bare NiSi(010), in the setting Pnma, whose b is the shortest axis, surface Ni atom (bonded to 5 Si, and to Ni of the adsorbate; 0.1 Å below the adsorbate-free surface's top heavy atom) beside reacted Ni(CO)4 (split into C3NiO3 (on Ni and Si) and CO (on Ni)), coverage 0.89 per nm²; r2SCAN on r2SCAN+rVV10 geometries (remark: the thin slab distorts; the surface is metastable, as it has a lower form; other products may be lower); ground-state QTAIM charge of Ni: -0.27 e; Bader atomic charge q(Ni) in the core-hole final state, hole charge counted: 0.06 e
pristine NiAl (110) facet, surface Ni atom (bonded to 5 Al and 4 Ni, and to Cl of the adsorbate; 0.2 Å below the adsorbate-free surface's top heavy atom; one of 2 alike) beside reacted ClF3 (split into Cl (on Al and Ni) and 3 × F (on Al)), coverage 1.08 × 10¹⁴ cm⁻²; r2SCAN on r2SCAN+rVV10 geometries (remark: other products may be lower); ground-state QTAIM charge of Ni: -1.19 e; Bader atomic charge q(Ni) in the core-hole final state, hole charge counted: -0.53 e; range of initial-state Ni 2p3/2 core-level shifts among like atoms (max − min): 0.09 eV